In3Zr5 (space group Cmmm, #65) was studied in r2SCAN, where its plasma frequency equals 2.77 eV, its √⟨v_F²⟩ equals 2.99 ×10⁵ m/s, its resistivity–mean free path product (ρλ) equals 20.5 ×10⁻¹⁶ Ω m², its smallest intraband plasma frequency equals 2.69 eV, its Drude plasma energy (maximum over directions) equals 2.82 eV and its product of resistivity and electron mean free path along the most favourable axis equals 19.0 ×10⁻¹⁶ Ω m². Within r2SCAN, Zr5MnFe4 (space group P4/mmm) is found to have a plasma frequency of 2.79 eV, a √⟨v_F²⟩ of 2.85 ×10⁵ m/s, a resistivity–mean free path product (ρλ) of 19.6 ×10⁻¹⁶ Ω m², a smallest intraband plasma frequency of 2.17 eV, a Drude plasma energy (maximum over directions) of 3.05 eV and a product of resistivity and electron mean free path along the most favourable axis of 16.3 ×10⁻¹⁶ Ω m². CoMnTi2 (space group Fm-3m, #225) was studied in r2SCAN, where its plasma frequency equals 3.14 eV, its √⟨v_F²⟩ equals 4.18 ×10⁵ m/s and its resistivity–mean free path product (ρλ) equals 22.7 ×10⁻¹⁶ Ω m². GaW3 (space group Pm-3n, #223) was studied in r2SCAN, where its plasma frequency equals 4.75 eV, its √⟨v_F²⟩ equals 6.03 ×10⁵ m/s and its resistivity–mean free path product (ρλ) equals 13.3 ×10⁻¹⁶ Ω m².